{"formula": "Au2(SeO3)2(SeO4)", "sg": "Cmc21", "case": "S substitutional on O, site multiplicity 8, Wyckoff letter b, coordinates 0.08, 0.04, 0.18", "xc": "r2SCAN+rVV10 with HSE06 band edges", "zero-phonon energy for electron capture at a centre of charge +1 [eV]": 1.78, "lattice reorganization energy λ (e⁻ capture, initial q = +1) [eV]": 0.41, "average phonon energy ⟨ħω⟩ for electron trapping at a defect of charge +1 [meV]": 51, "lower bound on the electron–phonon coupling strength (Huang–Rhys S) for electron capture at defect charge +1": 8.2, "classical CC-diagram barrier to nonradiative electron trapping by a defect of charge +1 [eV]": 1.12, "emission peak energy for radiative electron capture in charge state +1 [eV]": 1.36}